Calculated properties

## MgO (magnesium monoxide), substitutional nitrogen on the oxygen site next to substitutional sodium on the magnesium site, charge 0, spin 1, about C2v symmetry, nucleus: O with 5 Mg at 2.02 to 2.12 Å and 1 Na at 2.22 Å, 3.08 Å from the atom with the most spin, mean of 4 alike
HSE06 results
¹⁷O isotropic hyperfine coupling constant: -1.56 MHz
electron–nuclear dipolar coupling constant T for ¹⁷O (A∥ = A$_{iso}$ + 2T): -2.22 MHz
eQV_zz/h at the ¹⁷O nucleus: 1.11 MHz
η$_Q$: 0.46
site spin magnetisation (Voronoi-cell integration): 0.022 electrons
s contribution to the site's PAW-sphere spin magnetisation: 0.001 electrons

## β-Ga2O3 (C2/m), Be on Ga's site next to In on Ga's site, charge 0, spin 1/2, on the Ga site with 4 O at a mean 1.84 Å and the Ga site with 6 O at a mean 2.00 Å, about C1 symmetry, nucleus: O with 1 Be at 1.84 Å, 1 Ga at 2.10 Å and 1 In at 2.22 Å, with the most spin
HSE06 results
¹⁷O isotropic hyperfine coupling constant: -50.5 MHz
electron–nuclear dipolar coupling constant T for ¹⁷O (A∥ = A$_{iso}$ + 2T): -130 MHz
eQV_zz/h at the ¹⁷O nucleus: -13.9 MHz
η$_Q$: 0.15
site spin magnetisation (Voronoi-cell integration): 0.891 electrons
s contribution to the site's PAW-sphere spin magnetisation: 0.013 electrons

## sapphire (aluminum(III) oxide), substitutional carbon on the oxygen site next to copper at an interstitial site, charge 0, spin 1/2, about C1 symmetry, nucleus: O with 4 Al at 1.85 to 2.10 Å and 1 Cu at 2.10 Å, 2.1 Å from the atom with the most spin
DD-PBE0 on HSE06 geometries results
¹⁷O isotropic hyperfine coupling constant: -22.0 MHz
electron–nuclear dipolar coupling constant T for ¹⁷O (A∥ = A$_{iso}$ + 2T): -5.91 MHz
eQV_zz/h at the ¹⁷O nucleus: 1.70 MHz
site spin magnetisation (Voronoi-cell integration): 0.030 electrons

## antiferrodistortive strontium titanium trioxide, substitutional chromium on the titanium site, charge +1, spin 1/2, about C1 symmetry, nucleus: O with 1 Cr at 1.78 Å, 1 Ti at 2.13 Å and 3 Sr at 2.70 to 2.80 Å, 1.78 Å from the atom with the most spin, mean of 2 alike
HSE06 results
remark: some of the distortion may be the host's own
¹⁷O isotropic hyperfine coupling constant: -2.92 MHz
electron–nuclear dipolar coupling constant T for ¹⁷O (A∥ = A$_{iso}$ + 2T): -13.6 MHz
eQV_zz/h at the ¹⁷O nucleus: -4.02 MHz
η$_Q$: 0.65
site spin magnetisation (Voronoi-cell integration): 0.047 electrons
p-orbital spin population in the atom's PAW sphere: 0.033 electrons

## rutile SnO2 (P42/mnm), Ga on Sn's site next to Nb on Sn's site, charge +1, spin 1/2, about Cs symmetry, nucleus: O with 1 Ga at 1.96 Å and 2 Sn at 2.09 to 2.10 Å, 2.78 Å from the atom with the most spin, mean of 2 alike
HSE06 results
¹⁷O isotropic hyperfine coupling constant: -3.47 MHz
electron–nuclear dipolar coupling constant T for ¹⁷O (A∥ = A$_{iso}$ + 2T): -4.87 MHz
eQV_zz/h at the ¹⁷O nucleus: 6.76 MHz
η$_Q$: 0.23
site spin magnetisation (Voronoi-cell integration): 0.025 electrons
s contribution to the site's PAW-sphere spin magnetisation: 0.001 electrons

## monoclinic HfO2 (P21/c), Bi on Hf's site, charge 0, spin 1/2, about C1 symmetry, nucleus: O with 2 Hf at 2.02 to 2.12 Å and 1 Bi at 2.12 Å, 2.12 Å from the atom with the most spin
DD-PBE0 on HSE06 geometries results
remark: this charge is never the stable one
¹⁷O isotropic hyperfine coupling constant: -41.4 MHz
electron–nuclear dipolar coupling constant T for ¹⁷O (A∥ = A$_{iso}$ + 2T): -19.2 MHz
eQV_zz/h at the ¹⁷O nucleus: -3.41 MHz
site spin magnetisation (Voronoi-cell integration): 0.110 electrons

## ordered Hf$_{0.5}$Zr$_{0.5}$O$_2$ (Pc, monoclinic), substitutional magnesium on the hafnium site next to substitutional tantalum on the hafnium site, polar orthorhombic phase, Hf and Zr in alternate (001) planes, charge -2, spin 1/2, about C1 symmetry, nucleus: O with 1 Ta at 2.01 Å and 2 Zr at 2.07 to 2.15 Å, 2.01 Å from the atom with the most spin
r2SCAN on HSE06 geometries results
remark: in a test radical the isotropic part was over 25% off the all-electron value
¹⁷O isotropic hyperfine coupling constant: 0.52 MHz
electron–nuclear dipolar coupling constant T for ¹⁷O (A∥ = A$_{iso}$ + 2T): -2.27 MHz

## anatase titanium(IV) oxide (I4$_1$/amd, tetragonal), substitutional nitrogen on the oxygen site next to substitutional nitrogen on the oxygen site, charge -1, spin 1/2, about C1 symmetry, nucleus: O with 3 Ti at 1.93 to 1.99 Å, 2.76 Å from the atom with the most spin
PBEsol on HSE06 geometries results
remark: this charge is never the stable one
¹⁷O isotropic hyperfine coupling constant: -6.71 MHz
electron–nuclear dipolar coupling constant T for ¹⁷O (A∥ = A$_{iso}$ + 2T): -5.81 MHz
eQV_zz/h at the ¹⁷O nucleus: -0.75 MHz
site spin magnetisation (Voronoi-cell integration): 0.038 electrons

## cubic yttrium sesquioxide, substitutional copper on the yttrium site, charge +1, spin 1/2, on the Y site with 6 O at a mean 2.28 Å, about C1 symmetry, nucleus: O with 1 Cu at 1.90 Å and 3 Y at 2.29 to 2.41 Å, 3.09 Å from the atom with the most spin
PBEsol on HSE06 geometries results
¹⁷O isotropic hyperfine coupling constant: -1.17 MHz
electron–nuclear dipolar coupling constant T for ¹⁷O (A∥ = A$_{iso}$ + 2T): -3.71 MHz
eQV_zz/h at the ¹⁷O nucleus: -6.82 MHz
site spin magnetisation (Voronoi-cell integration): 0.022 electrons

## monoclinic zirconium(IV) oxide, substitutional aluminum on the zirconium site next to substitutional gallium on the zirconium site, charge -1, spin 1/2, about C1 symmetry, nucleus: O with 1 Al at 1.94 Å and 1 Zr at 2.23 Å, with the most spin
r2SCAN on HSE06 geometries results
remark: this charge is never the stable one; in a test radical the isotropic part was over 25% off the all-electron value
¹⁷O isotropic hyperfine coupling constant: -93.3 MHz
electron–nuclear dipolar coupling constant T for ¹⁷O (A∥ = A$_{iso}$ + 2T): -115 MHz

## hafnon (hafnium(IV) silicate), antisite silicon on the hafnium sublattice next to antisite silicon on the hafnium sublattice, charge +2, spin 1, about C1 symmetry, nucleus: O with 1 Si at 1.63 Å and 2 Hf at 2.12 to 2.33 Å, 4.45 Å from the atom with the most spin
HSE06 results
¹⁷O isotropic hyperfine coupling constant: -5.67 MHz
electron–nuclear dipolar coupling constant T for ¹⁷O (A∥ = A$_{iso}$ + 2T): -5.18 MHz
eQV_zz/h at the ¹⁷O nucleus: -2.59 MHz
η$_Q$: 0.80
site spin magnetisation (Voronoi-cell integration): 0.057 electrons
s contribution to the site's PAW-sphere spin magnetisation: 0.002 electrons

## cubic diindium trioxide, substitutional hafnium on the indium site next to an oxygen self-interstitial, charge 0, spin 1/2, on the In site with 6 O at a mean 2.19 Å, about C1 symmetry, nucleus: O with 3 In at 2.11 to 2.23 Å and 1 Hf at 2.16 Å, 2.49 Å from the atom with the most spin
PBEsol on HSE06 geometries results
remark: this charge is never the stable one
¹⁷O isotropic hyperfine coupling constant: -7.18 MHz
electron–nuclear dipolar coupling constant T for ¹⁷O (A∥ = A$_{iso}$ + 2T): -5.45 MHz
eQV_zz/h at the ¹⁷O nucleus: -1.00 MHz
site spin magnetisation (Voronoi-cell integration): 0.031 electrons

## zircon (ZrSiO$_4$), substitutional phosphorus on the silicon site next to hydrogen at an interstitial site, charge -1, spin 1/2, about C1 symmetry, nucleus: O with 1 Si at 1.61 Å and 2 Zr at 2.19 to 2.20 Å, 2.2 Å from the atom with the most spin
PBEsol on HSE06 geometries results
remark: this charge is never the stable one
¹⁷O isotropic hyperfine coupling constant: 4.69 MHz
electron–nuclear dipolar coupling constant T for ¹⁷O (A∥ = A$_{iso}$ + 2T): -1.03 MHz
site spin magnetisation (Voronoi-cell integration): 0.027 electrons

## wurtzite ZnO (P63mc), Li on Zn's site next to Li on Zn's site, charge -1, spin 1/2, about C1 symmetry, nucleus: O with 4 Zn at 1.95 to 1.99 Å, 3.06 Å from the atom with the most spin
HSE06 results
¹⁷O isotropic hyperfine coupling constant: -2.65 MHz
electron–nuclear dipolar coupling constant T for ¹⁷O (A∥ = A$_{iso}$ + 2T): -4.19 MHz
eQV_zz/h at the ¹⁷O nucleus: -0.43 MHz
η$_Q$: 0.63
site spin magnetisation (Voronoi-cell integration): 0.021 electrons
s contribution to the site's PAW-sphere spin magnetisation: 0.001 electrons

## A-type lanthanum sesquioxide, substitutional fluorine on the oxygen site next to substitutional germanium on the lanthanum site, charge +1, spin 1/2, on the O site with 6 La at a mean 2.73 Å, about Cs symmetry, nucleus: O with 1 Ge at 1.93 Å and 3 La at 2.50 to 2.58 Å, 1.93 Å from the atom with the most spin
r2SCAN on HSE06 geometries results
remark: this charge is never the stable one; in a test radical the isotropic part was over 25% off the all-electron value
¹⁷O isotropic hyperfine coupling constant: -105 MHz
electron–nuclear dipolar coupling constant T for ¹⁷O (A∥ = A$_{iso}$ + 2T): -19.9 MHz

## α-quartz silicon(IV) oxide, substitutional magnesium on the silicon site next to potassium at an interstitial site, charge 0, spin 1/2, about C1 symmetry, nucleus: O with 2 Si at 1.64 to 1.66 Å and 1 K at 2.77 Å, 5.01 Å from the atom with the most spin
HSE06 results
remark: HSE06, which gave the structure, may spread the hole too far
¹⁷O isotropic hyperfine coupling constant: -7.21 MHz
electron–nuclear dipolar coupling constant T for ¹⁷O (A∥ = A$_{iso}$ + 2T): -1.76 MHz
eQV_zz/h at the ¹⁷O nucleus: -5.68 MHz
η$_Q$: 0.33
site spin magnetisation (Voronoi-cell integration): 0.009 electrons
s contribution to the site's PAW-sphere spin magnetisation: 0.001 electrons